First-principles data

Task: estimate the r2SCAN+rVV10 result for a free-standing (112) slab of tetragonal (P42/nmc) Hf0.5Zr0.5O2 with 8 cation layers (indexed using lattice parameters 3.6, 3.6 and 5.2 Å, alternating planes of hafnium and zirconium, uptake of 5 H2O per 37 Å² cell on each face) (remark: not checked against measurements; it may have no barrier to the lower form; some molecules are loosely bound and turn easily; sensitive to the arrangement of H; only metastable).
Answer: mean d(cation–OH) for OH bonded to 3 cations on the face with higher E_vac 2.33 Å, average Bader charge q(OH) at sites with 3 nearest-neighbour cations on the face of higher vacuum level -0.69 e, mean Bader charge of H2O bound to no cations (at the face with the higher vacuum level) -0.02 e, average cation–H2O bond length for H2O coordinated to 1 cation on the higher-vacuum-level face 2.34 Å and atoms-in-molecules (AIM) charge averaged over H2O species bonded to 1 cation on the face with the higher-lying vacuum level -0.02 e